Calculated properties

γ-InSe (R3m) with P on 2% of the Se sites (3.4×10²⁰ cm⁻³), bulk layered crystal, periodic array of neutral dopants, site beside 3 In (in its layer's lower half, along z), at the undoped r2SCAN+rVV10 lattice, site symmetry 3m, no spin-orbit coupling by r²SCAN on r²SCAN+rVV10 geometries (remark: the same calculation in HSE06 missed its lab check; another form is close in energy, and other methods may prefer it) -> increase in the optical gap ΔE$_g$,opt (undoped host, rigid bands, equal hole density) 0.469 eV, m$_{opt}$ (pristine host, rigid-band model, equal hole density) 0.488 mₑ, unscreened plasma energy of the undoped host in the rigid-band approximation at the same hole concentration 0.980 eV
La-doped InGaZnO$_4$ (R3m, 6.25% of Zn sites, 7.7×10²⁰ cm⁻³), crystal with separate Ga and Zn layers, neutral dopants in a periodic supercell, undoped r2SCAN lattice parameters, without SOC by TASK on r²SCAN geometries (remark: the same calculation in HSE06 missed its lab check) -> rigid-band blue shift of the absorption edge of the undoped host at the same electron density 0.922 eV, m*$_e$,opt of the undoped host in the RBA at matched carrier density 0.402 mₑ, unscreened plasmon energy of the undoped host at matched electron density in the rigid-band approximation (RBA) 1.62 eV
crystalline InGaZnO$_4$ (R3m) at a substitutional B doping level of 3.1×10²¹/cm³ (Zn-site fraction 25%), host crystal with unmixed Ga and Zn layers at its undoped r2SCAN lattice constants, regularly spaced neutral dopants on sites with mirror symmetry only, without spin-orbit effects by DFT-r2SCAN (remark: the same calculation in HSE06 missed its lab check; the host is distorted throughout the cell; another form is close in energy, and other methods may prefer it) -> rigid-band blue shift of the absorption edge of the undoped host at the same electron density 1.984 eV, m*$_e$,opt of the undoped host in the RBA at matched carrier density 0.659 mₑ, unscreened plasmon energy of the undoped host at matched electron density in the rigid-band approximation (RBA) 2.53 eV
GaAlAs$_2$ (P-4m2) doped with silicon to 6.8×10²⁰ cm⁻³ (6.25% of the aluminum sites), ordered-alloy model without spin-orbit coupling, periodic arrangement of neutral dopant atoms, undoped bulk r2SCAN cell dimensions by DFT-r2SCAN (remark: the same calculation in HSE06 missed its lab check; the sampled k-points may miss some valleys) -> increase in the absorption threshold energy on adding the same number of electrons to the undoped host in jellium 0.365 eV, optical effective mass for the same electron doping modelled by a uniform neutralising background instead of dopants 0.329 mₑ, bare plasma energy of the jellium-doped host at the same electron density 1.69 eV
CdTe (F-43m) with Cu replacing 6.25% of the Cd atoms (9.0×10²⁰ cm⁻³), non-SOC calculation, ordered array of charge-neutral dopants, undoped r2SCAN+rVV10 cell parameters by LAK on r²SCAN geometries (remark: the same calculation in HSE06 missed its lab check) -> increase in the optical absorption threshold energy 0.162 eV
1.4×10²¹ cm⁻³ C-doped GaAlAs$_2$ (P-4m2 host, As-site dopant fraction 6.25%), ordered-alloy model without spin-orbit coupling, periodic arrangement of neutral dopant atoms, undoped bulk r2SCAN cell dimensions by LAK on r²SCAN geometries (remark: the same calculation in HSE06 missed its lab check) -> increase in the optical absorption threshold energy 0.110 eV, hole conductivity effective mass 0.542 mₑ, unscreened Drude plasma energy 1.87 eV
MgZnO$_2$, Pmc2₁ phase, with 6.25% of O replaced by Cl (2.6 × 10^21 cm^-3), ordered alloy, periodic array of neutral dopants, site beside 2 Mg and 2 Zn, at the undoped r2SCAN lattice, site symmetry m, no spin-orbit coupling by HSE06 on r²SCAN geometries (remark: this method missed its lab check; another form is close in energy, and other methods may prefer it) -> rigid-band blue shift of the absorption edge of the undoped host at the same electron density 1.617 eV, m*$_e$,opt of the undoped host in the RBA at matched carrier density 0.575 mₑ, unscreened plasmon energy of the undoped host at matched electron density in the rigid-band approximation (RBA) 2.52 eV
1.4×10²¹ cm⁻³ Mg-doped GaAlAs$_2$ (P-4m2 host, Ga-site dopant fraction 12.5%), ordered-alloy model without spin-orbit coupling, periodic arrangement of neutral dopant atoms, undoped bulk r2SCAN cell dimensions by LAK on r²SCAN geometries (remark: the same calculation in HSE06 missed its lab check) -> increase in the optical absorption threshold energy 0.449 eV, hole conductivity effective mass 0.578 mₑ, unscreened Drude plasma energy 1.81 eV
P63mc GaN containing 1.2×10²¹ cm⁻³ of Hf_Ga substitutional defects (2.78% of Ga sites), neutral dopants in a periodic supercell, undoped r2SCAN lattice parameters, without SOC by LAK on r²SCAN geometries (remark: the same calculation in HSE06 missed its lab check) -> rigid-band blue shift of the absorption edge of the undoped host at the same electron density 1.488 eV, m*$_e$,opt of the undoped host in the RBA at matched carrier density 0.460 mₑ, unscreened plasmon energy of the undoped host at matched electron density in the rigid-band approximation (RBA) 1.91 eV
MgZnO2 (Pmc21) with In on 6.25% of the Zn sites (1.3×10²¹ cm⁻³), ordered alloy, periodic array of neutral dopants, at the undoped r2SCAN lattice, no spin-orbit coupling by LAK on r²SCAN geometries (remark: the same calculation in HSE06 missed its lab check) -> rigid-band blue shift of the absorption edge of the undoped host at the same electron density 1.094 eV, m*$_e$,opt of the undoped host in the RBA at matched carrier density 0.505 mₑ, unscreened plasmon energy of the undoped host at matched electron density in the rigid-band approximation (RBA) 1.90 eV
hexagonal wurtzite CdS (P6₃mc) containing 5.5×10²⁰ Cl per cm³ on S sites, 2.78% of them, non-SOC calculation, ordered array of charge-neutral dopants, undoped r2SCAN+rVV10 cell parameters by LAK on r²SCAN geometries (remark: the same calculation in HSE06 missed its lab check) -> rigid-band blue shift of the absorption edge of the undoped host at the same electron density 1.026 eV, m*$_e$,opt of the undoped host in the RBA at matched carrier density 0.382 mₑ, unscreened plasmon energy of the undoped host at matched electron density in the rigid-band approximation (RBA) 1.41 eV
rutile GeO2 (P42/mnm) with H on 2.08% of the O sites (1.5×10²¹ cm⁻³), periodic array of neutral dopants, at the undoped r2SCAN lattice, no spin-orbit coupling by LAK on r²SCAN geometries (remark: the same calculation in HSE06 missed its lab check) -> rigid-band blue shift of the absorption edge of the undoped host at the same electron density 1.502 eV, m*$_e$,opt of the undoped host in the RBA at matched carrier density 0.490 mₑ, unscreened plasmon energy of the undoped host at matched electron density in the rigid-band approximation (RBA) 2.05 eV
cubic ZnS (F-43m) with I on 6.25% of the S sites (1.6×10²¹ cm⁻³), periodic array of neutral dopants, at the undoped r2SCAN lattice, no spin-orbit coupling by HSE06 on r²SCAN geometries (remark: this method missed its lab check) -> rigid-band blue shift of the absorption edge of the undoped host at the same electron density 1.367 eV, m*$_e$,opt of the undoped host in the RBA at matched carrier density 0.489 mₑ, unscreened plasmon energy of the undoped host at matched electron density in the rigid-band approximation (RBA) 2.12 eV
InSb (F-43m) with Si replacing 1.56% of the In atoms (2.3×10²⁰ cm⁻³), non-SOC calculation, ordered array of charge-neutral dopants, undoped r2SCAN+rVV10 cell parameters by DFT-r2SCAN (remark: the same calculation in HSE06 missed its lab check; the sampled k-points may miss some valleys) -> increase in the absorption threshold energy on adding the same number of electrons to the undoped host in jellium 0.886 eV, optical effective mass for the same electron doping modelled by a uniform neutralising background instead of dopants 0.160 mₑ, bare plasma energy of the jellium-doped host at the same electron density 1.39 eV
2H-MoTe$_2$ (space group P63/mmc) with V replacing 3.12% of the Mo atoms (4.1×10²⁰ cm⁻³), non-SOC calculation, bulk layered phase, ordered array of charge-neutral dopants, undoped lattice constants from r2SCAN+rVV10 by TASK on r²SCAN+rVV10 geometries (remark: the same calculation in HSE06 missed its lab check; the sampled k-points may miss some valleys) -> optical gap widening in a charged cell of the undoped host with as many holes and a uniform negative background 0.087 eV, hole effective mass from the plasma frequency (undoped host in jellium, same p) 1.11 mₑ, unscreened plasma frequency ħω_p (undoped host, same hole density, compensating jellium) 0.711 eV
ZnO (P63mc) at a doping level of 2.6×10²¹ cm⁻³ (6.25% substitution of Zn by V), neutral dopants in a periodic supercell, undoped r2SCAN lattice parameters, without SOC by LAK on r²SCAN geometries (remark: the same calculation in HSE06 missed its lab check) -> rigid-band blue shift of the absorption edge of the undoped host at the same electron density 1.965 eV, m*$_e$,opt of the undoped host in the RBA at matched carrier density 0.579 mₑ, unscreened plasmon energy of the undoped host at matched electron density in the rigid-band approximation (RBA) 2.51 eV
Ge (Fd-3m) with V on 3.12% of the Ge sites (1.4×10²¹ cm⁻³), periodic array of neutral dopants, at the undoped r2SCAN lattice, no spin-orbit coupling, conduction band edge taken at L by DFT-r2SCAN (remark: the same calculation in HSE06 missed its lab check) -> optical gap widening in a charged cell of the undoped host with as many holes and a uniform negative background 0.916 eV, hole effective mass from the plasma frequency (undoped host in jellium, same p) 0.318 mₑ, unscreened plasma frequency ħω_p (undoped host, same hole density, compensating jellium) 2.43 eV
Ge (Fd-3m) with V on 0.781% of the Ge sites (3.4×10²⁰ cm⁻³), periodic array of neutral dopants, at the undoped r2SCAN lattice, no spin-orbit coupling, conduction band edge taken at L by LAK on r²SCAN geometries (remark: the same calculation in HSE06 missed its lab check) -> increase in the optical gap ΔE$_g$,opt (undoped host, rigid bands, equal hole density) 0.406 eV, m$_{opt}$ (pristine host, rigid-band model, equal hole density) 0.279 mₑ, unscreened plasma energy of the undoped host in the rigid-band approximation at the same hole concentration 1.30 eV
heavily selenium-doped In$_2$O$_3$ (Ia-3) with 6.25% indium-site substitution (1.9×10²¹ cm⁻³), neutral dopants periodically arranged on sites of symmetry 1 with 6-fold oxygen coordination, undoped lattice constants from r2SCAN, SOC omitted by TASK on r²SCAN geometries (remark: the same calculation in HSE06 missed its lab check; another form is close in energy, and other methods may prefer it) -> rigid-band blue shift of the absorption edge of the undoped host at the same electron density 1.623 eV, m*$_e$,opt of the undoped host in the RBA at matched carrier density 0.461 mₑ, unscreened plasmon energy of the undoped host at matched electron density in the rigid-band approximation (RBA) 2.39 eV
Ge (Fd-3m) doped with 1.56 at.% substitutional Cd (6.8×10²⁰ cm⁻³), periodically repeated neutral dopants, lattice constants fixed at the undoped r2SCAN values, no SOC, L-point conduction band edge by LAK on r²SCAN geometries (remark: the same calculation in HSE06 missed its lab check; the band is ill-defined at some k-points; the Fermi level is uncertain) -> increase in the optical absorption threshold energy 0.550 eV
γ-InSe in space group R3m with P on 6.25% of its Se sites, N(P) = 1.1×10²¹ cm⁻³, bulk layered crystal, periodic neutral dopants, site beside 3 In (lower half of its layer, along z), undoped r2SCAN+rVV10 lattice, site symmetry 3m, no SOC by LAK on r²SCAN+rVV10 geometries (remark: the same calculation in HSE06 missed its lab check; another form is close in energy, and other methods may prefer it) -> increase in the optical gap ΔE$_g$,opt (undoped host, rigid bands, equal hole density) 0.878 eV, m$_{opt}$ (pristine host, rigid-band model, equal hole density) 0.677 mₑ, unscreened plasma energy of the undoped host in the rigid-band approximation at the same hole concentration 1.47 eV
P63mc AlN containing 3.0×10²¹ cm⁻³ of O_N substitutional defects (6.25% of N sites), neutral dopants in a periodic supercell, undoped r2SCAN lattice parameters, without SOC by DFT-r2SCAN (remark: the same calculation in HSE06 missed its lab check) -> rigid-band blue shift of the absorption edge of the undoped host at the same electron density 1.128 eV, m*$_e$,opt of the undoped host in the RBA at matched carrier density 0.548 mₑ, unscreened plasmon energy of the undoped host at matched electron density in the rigid-band approximation (RBA) 2.75 eV
ZnSe (F-43m) with N on 6.25% of the Se sites (1.4×10²¹ cm⁻³), periodic array of neutral dopants, at the undoped r2SCAN lattice, no spin-orbit coupling by LAK on r²SCAN geometries (remark: the same calculation in HSE06 missed its lab check) -> increase in the optical absorption threshold energy 0.093 eV, hole conductivity effective mass 0.798 mₑ, unscreened Drude plasma energy 1.54 eV
MgZnO$_2$, Pmc2₁ phase, with 6.25% of Mg replaced by Ta (1.3 × 10^21 cm^-3), ordered alloy, periodic array of neutral dopants, at the undoped r2SCAN lattice, site symmetry 1, no spin-orbit coupling by LAK on r²SCAN geometries (remark: the same calculation in HSE06 missed its lab check; another form is close in energy, and other methods may prefer it) -> rigid-band blue shift of the absorption edge of the undoped host at the same electron density 1.094 eV, m*$_e$,opt of the undoped host in the RBA at matched carrier density 0.505 mₑ, unscreened plasmon energy of the undoped host at matched electron density in the rigid-band approximation (RBA) 1.90 eV